Simulation summary

[PBEsol] NiY2GeO6 (R-3): frequency of the lowest Γ-point optical mode (negative values denote imaginary frequencies) = 41.89 cm⁻¹
[r²SCAN+D3(BJ)-ATM] Sc2AlN3 (C2/m, #12): electron effective mass m* = 0.33 m_e